{"compound": "Cr2HfCN2", "space_group": "I4/mmm, tetragonal", "method": "MACE-MPA-0 (machine-learned potential)", "remark": "not the ground state", "formation energy per atom [eV/atom]": -0.56}